Ti4FeSb2 (titanium iron antimonide) (space group I4/mcm)
functional: r2SCAN
net magnetic moment μ: 0.00 Bohr magnetons per atom

TiPtSi (space group F-43m), temperature: 300
functional: r2SCAN
c-axis κ_lat at room temperature from first-principles Boltzmann transport (r²SCAN): 28.94 W/(m·K)
r2SCAN isotope effect P = (κ_pure − κ_nat)/κ_nat on the lattice thermal conductivity at room temperature: 4.8 %

Ge13Se3 (space group Pmma)
functional: HSE06
calculated smallest direct band-gap energy E_g,dir: 0.28 eV
D_calc: 4.69 g cm⁻³
E_hull (compound itself excluded from the hull): 29 meV per atom

Mn4Al3Si5 (manganese aluminum silicide) (space group P4mm)
functional: r2SCAN
compression modulus: 185 GPa

SrCu6O4 (strontium copper oxide) (space group Pbcn)
functional: r²SCAN+U
D_calc: 5.43 g cm⁻³
E_hull (compound itself excluded from the hull): 46 meV per atom

Ti2Zr6Pb16Ba9O25Se2S14 (space group Fmm2)
functional: r²SCAN with the gap of HSE06, with independent particles
Re(ñ) of the film at 365 nm: 3.56

MoTc6Ge (molybdenum technetium germanide) (space group P4/mmm)
functional: r2SCAN
net magnetic moment μ: 0.00 Bohr magnetons per atom

intermetallic LaZn10Al (space group I4_1/amd), (210) facet
functional: r2SCAN
WF: 4.10 eV

SnIn2Zn5Li4N8 (space group P-42m)
functional: HSE06
net magnetic moment μ: 0.00 Bohr magnetons per atom

Hf2SiSe (space group P6_3/mmc)
functional: PBEsol
compression modulus: 124 GPa

Ag2CdSnSe4 (silver cadmium tin selenide) (space group P2/m)
functional: HSE06
calculated band-gap energy: 0.00 eV

SrGa2Si4 (space group Cmc21)
functional: r2SCAN
D_calc: 3.90 g cm⁻³
E_hull (compound itself excluded from the hull): 29 meV per atom
cohesive energy per atom: 3.98 eV atom⁻¹
DOS at the Fermi level: 0.06 per eV per atom

Ag2NOF7 (space group P1), (010) facet
functional: r²SCAN+rVV10
specific surface energy: 0.23 J/m^2

ZnO (zinc monoxide), temperature: 300, grain: 20
functional: r2SCAN
phonon thermal conductivity κ_ph in the direction where it is highest, from the Boltzmann equation with r2SCAN at room temperature: 52.92 W/(m·K)
isotopically pure average lattice thermal conductivity at room temperature (r2SCAN, BTE): 53.01 W/(m·K)
proportion of heat-carrying phonon scattering due to four-phonon interactions in an r2SCAN BTE calculation at room temperature: 15.0 %
phonon MFP at 50% of cumulative κ_L at room temperature from the Boltzmann transport equation with r2SCAN: 118.5 nm
a-axis lattice thermal conductivity at room temperature (r2SCAN, phonon BTE): 45.36 W/(m·K)
r2SCAN lattice thermal conductivity κ_L in the b direction at room temperature from the phonon Boltzmann equation: 45.36 W/(m·K)
experiment: thermal conductivity 60 W/(m K) (wurtzite, in the basal plane)

SnMo2O8 (tin molybdenum oxide) (space group C2)
functional: vdW-DF3-opt2
calculated band-gap energy: 1.24 eV

Hf2GaC (hafnium gallium carbide) (space group P6_3/mmc), element: Ga
functional: r²SCAN, harmonic
r2SCAN rms vibrational amplitude of Ga per Cartesian direction at 298 K: 0.105 Å

GaSb (gallium(III) antimonide)
functional: HSEsol
net magnetic moment μ: 0.00 Bohr magnetons per atom

LuZrPd6 (space group Fm-3m)
functional: r2SCAN
D_calc: 11.57 g cm⁻³
E_hull (compound itself excluded from the hull): 6 meV per atom
cohesive energy per atom: 5.23 eV atom⁻¹
DOS at the Fermi level: 0.15 per eV per atom

Ir2Al3 (space group Immm)
functional: r2SCAN
D_calc: 11.16 g cm⁻³
cohesive energy per atom: 5.90 eV atom⁻¹
DOS at the Fermi level: 0.233 per eV per atom

CuNi3O7 (copper nickel oxide) (space group P-1)
functional: r2SCAN
net magnetic moment μ: 0.00 Bohr magnetons per atom

TaLaLiKO5 (space group P4/nmm)
functional: r2SCAN
net magnetic moment μ: 0.00 Bohr magnetons per atom

In2SiS (space group P3m1)
functional: HSE06
calculated band-gap energy: 0.00 eV

Be6GeO8 (space group I-42m)
functional: r2SCAN
average volume per atom: 7.8 A^3/atom

delafossite AgCoO2 (space group R-3m), temperature: 300, grain: 50
functional: Boltzmann equation in r²SCAN+U
κ_l,avg (300 K, phonon BTE, r2SCAN+U): 79.60 W/(m·K)
lowest directional κ_L at room temperature (r2SCAN+U, phonon BTE): 42.41 W/(m·K)
lattice thermal conductivity anisotropy κ_max/κ_min at room temperature (r2SCAN+U, BTE): 2.32
average frequency-normalised phonon broadening at room temperature from r2SCAN+U Boltzmann transport calculations: 0.39 %
relative contribution of phonon coherences to the lattice thermal conductivity at room temperature (BTE, r2SCAN+U): 0.08 %
average κ_lat (r2SCAN+U, 300 K, grain size 50 nm): 30.8 W/(m·K)

LiHfCdB3 (lithium hafnium cadmium boride) (space group P-3m1)
functional: r2SCAN
electron-phonon resistivity at 300 K: 19.9 μΩ-cm

cubic spinel zinc gallium oxide
functional: DD-r²SCANH with spin-orbit coupling
calculated band-gap energy: 5.64 eV

intermetallic Cs3KSn (space group I-43m)
functional: r2SCAN
average volume per atom: 84.1 A^3/atom

LaAgOTe (space group P4/mmm)
functional: r2SCAN
ΔH_f: -2.09 eV atom⁻¹

CuS (space group R-3m)
functional: r2SCAN
D_calc: 4.68 g cm⁻³
E_hull (compound itself excluded from the hull): -35 meV per atom
cohesive energy per atom: 3.71 eV atom⁻¹
DOS at the Fermi level: 0.62 per eV per atom
experiment: CuS (P63/mmc): cohesive energy 670.2 kJ/mol (298.15 K, atomisation enthalpy at 298 K); CuS (hexagonal, P63/mmc): density 4.76 g/cm³ (298 K)

BaAu2Ge2 (barium gold germanide) (space group I4/mmm), (112) facet
functional: r2SCAN
specific surface energy: 0.60 J/m^2

Li2MgBi (space group Fm-3m)
functional: r²SCAN+rVV10
shear modulus: 13 GPa
E-modulus: 33 GPa

CsAsTe (space group P-42_1c)
functional: HSE06
calculated band-gap energy: 2.35 eV